{"compound": "freestanding ZrO2 membrane with (111) faces and 6 cation layers, derived from the polar oIII polymorph (Pca2_1)", "system": "P ∥ c, 1 OH⁻ (positive face) and 1 H⁺ (negative face) per 46 Å² cell, with 2 Y in place of Zr and 1 missing O, dopants in the −P face's outermost cation layer", "method": "PBEsol on r²SCAN+rVV10 geometries", "remark": "not checked against measurements; includes a lasting rearrangement of the host; sensitive to the arrangement of H", "doping-induced change in the vacuum level difference (positive polar surface minus negative polar surface) [eV]": 0.67}
{"compound": "amorphous InGaZnO4 with a low mass density of 5.53 g cm⁻³", "system": "In atom (bonded to 5 O; 3.88 Å from the defect) at an O vacancy with one H 4.3 Å away (charge +1; as H on metal; the missing O was bonded to 3 Ga and 1 Zn; the metals nearest to the vacant site are Ga at 2.1 Å, Zn at 2.2 Å, Ga at 2.4 Å, Ga at 2.5 Å and Ga at 3.1 Å)", "method": "HSE06 on r²SCAN geometries", "remark": "such values missed their lab check, which had only other elements; a learned potential made the glass; the structure isn't a minimum in HSE06", "quadrupole coupling constant C_Q of ¹¹⁵In [MHz]": 76}
{"compound": "C on Si's site near the interface of nitrided SiO2 on the polar faces of 4H-SiC", "system": "0.7 Å into the 4H-SiC from interface 1, the Si face, (0001), of 4H-SiC against nitrided SiO2, at a site bonded to 3 C + 1 N", "method": "HSE06", "remark": "one site in one model", "net spin moment of the cell at charge -2 [Bohr magnetons]": 0.00, "C–C bond length, the shortest bond of the C atom, in charge state -2 [angstrom]": 1.601, "q_IAO(C), charge state -2 [e]": -0.26}
{"compound": "α-Al2O3", "space_group": "#167", "system": "Pt_Al, most stable configuration of each charge state", "method": "r2SCAN", "remark": "not checked against measurements", "acceptor ionization energy (0/−) [eV]": 4.02, "dε(0/-1)/dP, referenced to the VBM [meV/GPa]": 21, "shift per unit pressure of the (0/-1) trap depth measured from the conduction band edge, E_C − E_T [meV/GPa]": 29}
{"compound": "a-In–Ga–Zn–O with cation ratio In:Ga:Zn = 3:1:2", "system": "Zn atom (bonded to 3 O and 1 H; to 4 O without the defect; 1.88 Å from the defect) at an O vacancy holding two H (charge +2; as one H on metal and a hydroxyl; the missing O was bonded to 1 In and 2 Zn; nearest metals Zn at 1.9 Å, Zn at 2.0 Å, In at 2.1 Å, In at 3.3 Å and Ga at 3.4 Å)", "method": "HSE06 on r²SCAN geometries", "remark": "such values missed their lab check; a learned potential made the glass", "⁶⁷Zn quadrupolar coupling constant C_Q [MHz]": 18.9}
{"compound": "amorphous SiO2 terminated with free OH groups at 1.4 per nm²", "system": "etch step (*O)3Si(OH) + HF(g) + H2O(g) → (*O)2SiF(OH) + *OH + H2O(g) (HF breaking the Si-O back bond, with H2O as the proton's relay), Si center with Si-O distances of 1.62, 1.63, 1.65 and 1.66 Å before reaction, 1.66 Å bond cleaved, 1.45 nm² simulation cell", "method": "HSE06-D3(BJ)//r²SCAN+rVV10", "remark": "not checked against measurements; one patch of a glass that a learned potential made; one site of one small amorphous model; the surface is metastable, as it has a lower form", "total binding energy of the two coadsorbed reactants relative to the free molecules and surface (negative if bound) [eV]": -1.23}
{"compound": "substitutional gold on an iridium site in a-Ir45Ta55", "system": "sample mean, one value per site", "method": "RPBE on r²SCAN geometries", "remark": "not checked against measurements; a learned potential made the glass; only 2 sites gave a value", "substitutional defect formation energy (bulk Au and bulk Ir reservoirs) [eV]": 1.19}
{"compound": "MgCp2 adsorbed on GaN(0001), with NH2 on three in four of the top Ga atoms and NH3 on the rest", "system": "coverage 0.95 per nm², intact", "method": "HSE06-D3//r²SCAN+rVV10", "remark": "not checked against measurements; the slab has an unscreened polarization field", "energy of adsorption, negative when adsorption is favorable [eV]": -0.55}
{"compound": "alpha-Ge", "system": "W_Ge, at the measured lattice, charge -1, spin 1/2, about D2d symmetry, nucleus: Ge with 4 Ge at 2.45 Å, 4.01 Å from the atom with the most spin, mean of 4 alike", "method": "DD-PBE0 on HSE06 geometries", "remark": "the isotropic part lacks core polarization", "⁷³Ge isotropic HF parameter a [MHz]": -19.6, "⁷³Ge axial hyperfine parameter b (defined by A∥ = a + 2b) [MHz]": -0.95}
{"compound": "amorphous Ga-Zn-O with Ga:Zn = 1:1", "system": "O atom (bonded to 1 Ga and 3 Zn; 3.44 Å from the defect) at an O vacancy (charge 0; the missing O was bonded to 2 Ga and 1 Zn; nearest metals Ga at 1.4 Å, Zn at 1.9 Å, Ga at 2.0 Å, Ga at 3.3 Å and Ga at 3.4 Å)", "method": "r2SCAN", "remark": "not checked against measurements; a learned potential made the glass; with the core hole its sign may differ", "initial-state contribution to the O 1s binding energy shift from the average over O atoms in the defect-free film [eV]": 0.24, "O 1s BE shift (initial state only, same atom, defective minus pristine) [eV]": -0.33}
{"compound": "O-site F in amorphous In-Ga mixed oxide ([In]:[Ga] = 3:1)", "system": "O site, originally CN = 4 with r(O–Ga) = 1.89, 1.98 Å and r(O–In) = 2.15, 2.45 Å, E_C − E_F = 0, w.r.t. ½F2 and ½O2", "method": "r2SCAN", "remark": "a learned potential made the glass; not checked against measurements; one site in one model; includes a lasting rearrangement of the glass", "energy required to form the defect in charge state +1 [eV]": -1.36}
{"compound": "extra Sr atom in organosilicate glass (SiCOH) with one methyl group to three Si", "system": "q = +1, midgap Fermi level, mean over the most stable site in each supercell", "method": "r2SCAN", "remark": "not checked against measurements; the glass is a bond-switching model", "solution energy relative to bulk Sr [eV]": -0.59, "dissolution energy with respect to a free Sr atom [eV]": -2.42}
{"compound": "surface step Si2H6* → SiH3SiH2* + H* on the Ni termination of δ-Ni2Si(100) (cell axes b < a < c) covered beforehand with 2.9 CH2CHCH2 per nm²", "system": "supercell area of 1.05 nm²", "method": "rev-vdW-DF2", "remark": "this method missed its lab check on clean surfaces' barriers; the layer rearranges into a higher form than its reference, and a lower one may exist; it may split as it lands", "forward activation barrier from the adsorbed reactant [eV]": 0.05}
{"compound": "bare cubic TaN(100), distorted", "system": "surface Ta atom (bonded to 5 N, and to F of the adsorbate; 0.5 Å below the adsorbate-free surface's top heavy atom) beside reacted CF (split into C (on N and Ta) and F (on Ta)), coverage 0.65 per nm²", "method": "RPBE ΔSCF on r²SCAN+rVV10 geometries", "remark": "its lab check passed, but had no case like this; the thin slab distorts; the surface is metastable, as it has a lower form; the slab is probably too thin, so it may be 0.4 eV off; its calibration, in a metal, may not carry over; other products may be lower", "Ta 4f7/2 core-level binding energy relative to E_F (calibrated against one experimental peak) [eV]": 24.20}
{"compound": "monoclinic ZrO2", "space_group": "#14", "system": "As_O, 3-fold Zr-coordinated O site, mean distance 2.09 Å, total magnetic moment 0 μB for q = +1 and 1 μB for q = 0, metastable configuration for q = +1", "method": "r2SCAN", "remark": "it has rearranged away from the named sites; a lower electronic state was found; one charge is never the lowest (negative U); the carrier changes its orbital on the way; the host also self-traps holes; such barriers missed their lab check, and real ones can be far lower", "classical barrier for hole capture at charge state 0 (configuration-coordinate diagram) [eV]": 0.70, "nonradiative hole capture barrier in the Marcus approximation, charge state 0 before capture [eV]": 0.30}
{"compound": "C_i at the Σ5 (210)[001] STGB in fcc Cu", "system": "GB coverage of one C atom per 0.14 nm², uniaxial strain along the GB normal at 0 K with no lateral strain, 30-site bicrystal supercell, shortest dimension 3.6 Å, 12 Å between GBs, zero strain at the solute-free bicrystal length, positive in tension", "method": "PBEsol", "remark": "not fully relaxed", "normal stress under 26.25% tensile strain [GPa]": 15.0, "normal stress under 27% tensile strain [GPa]": 15.4}